First-principles data

Formula  Symmetry  Case  Method  Computed bandgap energy [eV]
NbCuNi6  Cmmm  at 2 GPa  r2SCAN+SOC  0.00